Calculated properties

monoclinic NbTaHf2C4 (space group #12), (001) plane strained biaxially by -1%
functional: DFT-PBE
calculated band gap: 0.00 eV

Cd2SSe (space group P3m1)
functional: DFT-PBE
remark: without LO-TO splitting
top optical phonon: 245 cm-1